Crystal  Space group  System  Method  Remark  Defect concentration nd that lowers κL by 10% at 300 K [per cm³]  Defect concentration nd that lowers κL by 50% at 300 K [per cm³]
3C-SiC  F-43m  Ga on C's site, charge +2, 3 unpaired electrons, no free-carrier scattering  HSE06 (partly with r2SCAN force constants) + T-matrix and Boltzmann transport  the same calculation in r2SCAN missed its lab check on dopants that give free carriers; the defect's scattering is probably a little low; leaves out scattering by the defect's spin or reorientation; may not be converged in the phonon mesh; from a small supercell, whose images affect the defect strongly  2.1e+18  5e+19